DFT-r2SCAN run on W3TiO8 in #3 finished: W–neighbour distance averaged over the 6 closest atoms = 2.016 Å, Ti–neighbour distance averaged over the 6 closest atoms = 2.005 Å
DFT-r2SCAN run on W4MoNbCN5 in #6 finished: W–neighbour distance averaged over the 6 closest atoms = 2.185 Å, Mo–neighbour distance averaged over the 6 closest atoms = 2.211 Å
DFT-r2SCAN run on WVAs8 in #5 finished: W–neighbour distance averaged over the 6 closest atoms = 2.532 Å, V–neighbour distance averaged over the 6 closest atoms = 2.492 Å
r²SCAN+D3(BJ) run on Mo2WTiSe4Te4 in #8 finished: W–neighbour distance averaged over the 6 closest atoms = 2.633 Å, Ti–neighbour distance averaged over the 6 closest atoms = 2.654 Å